Computed values

crystal & method & VBM of CaF2 relative to Bi2GeO5 [eV] & CBM of CaF2 relative to Bi2GeO5 [eV] \\
\hline
calcium fluoride (110)/Bi2GeO5(100) heterointerface & r²SCAN+rVV10 with HSE06 band edges & -2.59 & 3.37 \\